monoclinic ordered In0.6Ga0.4P0.4As0.6 in Cm, monoclinic, phosphorus-site germanium (Ge_P) (next to 2 Ga and 2 In), 1 out of 6 by MACE-MPA-0 (machine-learned potential) → substitution energy E_sub 0.82 eV
rhombohedral Ti4V3C3N4 in R3m, rhombohedral by N12 → N(E) within ~0.4 eV of EF 0.539 states/eV per atom
Sc3NO3 in P21/m, (010) surface, 6.3 Å film by DFT-PBEsol → γ_surf 1.92 J/m^2
MoO2, (110) film, about 10 Å thick, with S for the outermost O by PBEsol+DMFT → largest long-lived d-shell local moment in the paramagnetic state 0.266 Bohr magnetons, highest instantaneous on-site magnetic moment of the d electrons 1.721 Bohr magnetons, quasiparticle mass enhancement 1/Z 1.213